First-principles data

GaNbO4 (F-43m) | DFT-r2SCAN | calculated band gap: 5.61 eV
Zr3ZnAl2 (#123) | DFT-HSE06 | calculated band gap: 0.00 eV
TaNbCN (Pmn21) | rev-vdW-DF2 | calculated band gap: 0.00 eV
sodium manganese trichloride (NaMnCl3) (#148), under biaxial strain of -3% in the (11-20) plane | PBEsol+SOC | calculated band gap: 2.11 eV
rock-salt NaF (Fm-3m), -3% biaxial strain in the (111) plane | HSEsol | calculated band gap: 8.71 eV; vs lab value: unstrained NaF (Fm-3m): band gap = 11.0 eV
B2PAs (#122), -4.5% strain along [110], no Poisson relaxation | DFT-HSE06 | calculated band gap: 1.44 eV
CsBeAs (#194) | DFT-HSE06 | calculated band gap: 1.04 eV
PdNiCuSn (#119) | DFT-PBEsol | calculated band gap: 0.00 eV
CsInS2 (#15), at the lattice parameters of CsGaS2 | DD-r2SCANH+SOC | calculated band gap: 4.64 eV
PtTeO3 (#11) | revM06 | calculated band gap: 4.53 eV
KMg4As3 (#166) | DFT-HSE06 | calculated band gap: 1.52 eV
BaIrRhB2 (F222) | DFT-HSE06 | calculated band gap: 0.00 eV
Zn2AlBiO6 (#146), under biaxial strain of -2% in the (11-20) plane | WC | calculated band gap: 0.97 eV
ordered CdS0.75Se0.25 (#25) | GLLB-SC | calculated band gap: 1.94 eV
BaCu4As2 (#65), P = 10 GPa | optB86b-vdW | calculated band gap: 0.00 eV
ordered Fe5Si0.5Ge0.5 (#12) | DFT-r2SCAN | calculated band gap: 0.00 eV